Compound	System	Method	Remark	net Bader charge of the magnesium atom in the ground state [e]	Bader charge on Mg in the core-hole state, including the charge of the hole [e]	Screening electrons gained by the adsorbate with the core hole (Bader count, which overstates charge transfer)
amorphous InGaZnO4 with 6.9 OH groups/nm²	Mg atom (bonded to 6 C, and to 2 O of the surface) of intact adsorbed MgCp2, coverage 0.86 per nm²	r2SCAN on r2SCAN+rVV10 geometries	one small patch, and a learned potential made the glass; the surface is metastable, as it has a lower form; partly dissociated, with a bond stretched by over 18%; a bond of the surface opens	1.68	2.15	0.21